{"formula": "Ir10Cu2Au18Be10Al5 (001)", "sg": "I4/m", "case": "slab: large", "xc": "r2SCAN meta-GGA", "adsorption energy of H by r2SCAN [eV]": -0.18, "adsorption energy of O by r2SCAN [eV]": 1.53, "adsorption energy of H less that of O by r2SCAN [eV]": -1.71}
{"formula": "intermetallic Tm3Ru (031)", "sg": "Pnma", "xc": "r2SCAN meta-GGA", "surface energy [J/m²]": 1.18}
{"formula": "intermetallic Ta3W5Pt", "sg": "P4/nmm", "xc": "r2SCAN meta-GGA", "density [g/cm³]": 18.56, "energy above competing phases [meV/atom]": 15, "cohesive energy [eV/atom]": 7.93, "states at Fermi level [per eV per atom]": 0.34}
{"formula": "niobium aluminum carbide (Nb3Al2C)", "sg": "P4132", "case": "(110) face", "xc": "r2SCAN+rVV10", "work function [eV]": 4.13}
{"formula": "Ba8Zr3Ta4O24", "sg": "R-3m", "xc": "HSE06 hybrid DFT", "calculated least direct gap [eV]": 4.44}
{"formula": "intermetallic Nb5CoGa2", "sg": "I4/mcm", "xc": "r2SCAN meta-GGA", "mean energy of a set of vacancies [eV]": 2.26}
{"formula": "zinc scandium nitride (Zn6Sc5N9)", "sg": "P-3m1", "case": "neutral missing nitrogen atom (VN), N-rich", "xc": "r2SCAN meta-GGA", "formation energy [eV]": 0.42}
{"formula": "lanthanum gallium nitride (La3GaN)", "sg": "Imma", "case": "(101) face", "xc": "r2SCAN meta-GGA", "surface energy [J/m²]": 0.82}
{"formula": "Zn2InSbTe2", "sg": "Imm2", "xc": "r2SCAN+rVV10", "shear modulus [GPa]": 23, "Young's modulus [GPa]": 60}
{"formula": "Sr4Mg2WTeO12 (11-3)", "sg": "P-1", "xc": "r2SCAN+rVV10", "surface energy [J/m²]": 1.50}
{"formula": "Be11PtSe12", "sg": "Pmna", "case": "(610) surface", "xc": "r2SCAN meta-GGA", "remark": "perhaps lowered by a distortion", "surface energy [J/m²]": 0.17}
{"formula": "SiAsSe", "sg": "P2/m", "xc": "r2SCAN+rVV10", "magnetic moment [μB per atom]": 0.00}